Simulation summary

Crystal; Case; Theory; Remark; s-like net spin within the atom's PAW radius [electrons]
low-density amorphous InGaZnO4 (5.24 g/cm³); "H atom (neighbours Zn at 1.72 Å (which has 3 O), In at 1.91 Å (3 O); nearest O at 2.70 and 2.79 Å) at an O vacancy holding one H (charge 0; as H on metal; the missing O was bonded to 1 In, 1 Ga and 1 Zn; nearest metals In at 1.5 Å, Ga at 1.8 Å, Zn at 2.2 Å, Zn at 3.4 Å and Zn at 3.5 Å)"; HSE06 on r2SCAN geometries; "a learned potential made the glass; this form is never the stable one in HSE06"; 0.086